Simulation summary

formula & space group & functional & result \\
\hline
PdRuMoO6 & C2/c & r2SCAN & largest local moment 0.91 Bohr magnetons; magnetization 0.00 T \\
C16 Mn1 Sc3 Ti12 & Im$\bar{3}$m & r2SCAN & shear modulus G 159 GPa; E 390 GPa \\
NiNb$_{3}$S$_{6}$ & No. 182 & r2SCAN & E$_{form}$ -1.2 eV per atom \\
CoSnGe & No. 129 & r2SCAN & magnetic moment per atom 0.0 μ_B/atom \\